formula  case  theory  remark  integrated IR absorption intensity per cell, polarised along the surface normal [km/mol]
(101)-oriented α-cristobalite SiO2 with 2.4 O–TMS and 2.4 OH surface groups per 100 Å²  band of the rock of CH3 bonded to Si (mixed with the antisymmetric Si-C stretch of CH3 bonded to Si; motion of the slab's own bonds; the 3rd highest in wavenumber of 3 such; 9 modes per cell), computational cell 1.6 nm² in area  PBEsol  not checked against measurements; one of several forms of this termination; less sure, as it couples to atoms that were held  2.1